Computed values

zinc-blende gallium antimonide, (001) in-plane biaxial strain of +2.4% / DFT (PBEsol) / volume per atom 29.2 Å³ per atom